r2SCAN + T-matrix and Boltzmann transport gives a tantalum-on-indium substitution in indium gallium zinc oxide in R3m, no. 160 (ordered model, q = +2, n_def = 1×10²⁰ cm⁻³, T = 300 K, BTE-RTA without phonon-carrier scattering) (remark: this method missed its lab check on dopants that give free carriers; the defect's scattering is probably a little low; the real, disordered material conducts heat much less well) a cutoff phonon mean free path for 50% accumulation of κ_lat of 200 nm.